| formula | system | method | avg. no. of H-bonds donated to outer H₂O | average number of HBs accepted from the outer solvating waters |
|---|---|---|---|---|
| C₄H₇NO₄ in aqueous solution | singlet, closed by a hydrogen bond from an acidic OH to another of its oxygens, protonated at amine N and carboxyl O; ligand, in any protonation state: L-aspartate | B3LYP-D4/C-PCM with 12 explicit outer waters | 2.7 | 4.3 |
| aqueous C4H6NO4⁻ | singlet, protonated at amine N; ligand, in any protonation state: L-aspartate | B3LYP-D4/C-PCM with 12 explicit outer waters | 1.7 | 7.3 |
| C₂H₄N₄ in aqueous solution | singlet, protonated at ring N; ligand, in any protonation state: 3-amino-1,2,4-triazole | B3LYP-D4/C-PCM with 12 explicit outer waters | 1.7 | 3.3 |
| C₆H₅NO₂ in aqueous solution | singlet, protonated at ring N; ligand, in any protonation state: picolinate | B3LYP-D4/C-PCM with 12 explicit outer waters | 1 | 3.3 |
| C₄H₄O₄²⁻(aq) | singlet; ligand, in any protonation state: succinate | B3LYP-D4/C-PCM with 12 explicit outer waters | 0.0 | 9.7 |